First-principles data

reaction Rh(CH2CHCHCH2)(Cp)* → Rh(CH2CHCHCH)(Cp)* + H* on Rh(111) precovered with 5.7 NH per nm², A = 1.57 nm²
functional: optB88-vdW//rev-vdW-DF2
remark: the same calculation in rev-vdW-DF2 missed its lab check on clean surfaces' barriers; an adsorbate's ring lies on the surface, and has nearly left its metal; an adsorbed state may be short-lived
forward activation barrier from the adsorbed reactant: 0.96 eV

decomposition of surface-bound IrF2 to surface-bound IrF and fluorine adatom on Ir(100)
functional: RPBE//rev-vdW-DF2
forward activation barrier from the adsorbed reactant: 0.15 eV